Computed values

We ran BEEF-vdW on VCrFe4 (F-43m) (remark: doubtful) and found that its electronic density of states near the Fermi level (within about 0.2 eV) is 1.116 states/eV per atom, its spin polarization ratio near the Fermi energy is -1.14 % and its largest local magnetic moment (spin contribution) is 2.178 Bohr magnetons.